Computed values

crystal & system & theory & remark & formation energy relative to the unstrained crystal at -1.5% hydrostatic volume strain, charge -1, Fermi energy at the valence band edge [meV] & formation energy relative to the unstrained crystal at +1.5% hydrostatic volume strain, charge -1, Fermi energy at the valence band edge [meV] & formation enthalpy change of the defect in charge state -1 with -2% equibiaxial strain in the (001) plane, Fermi energy at the valence-band edge [meV] & formation enthalpy change of the defect in charge state -1 with +2% equibiaxial strain in the (001) plane, Fermi energy at the valence-band edge [meV] & formation energy change ΔE_form at the VBM for defect charge -1 (uniaxial stress ∥ [100], -1% strain) [meV] & formation energy change ΔE_form at the VBM for defect charge -1 (uniaxial stress ∥ [100], +1% strain) [meV] \\
\hline
monoclinic zirconium dioxide & scandium–vacancy defect pair (Sc_Zr–V_O), energetically preferred configuration in each charge state & HSE06 hybrid DFT & not checked against measurements & -16 & 19 & 87 & -100 & 39 & -42 \\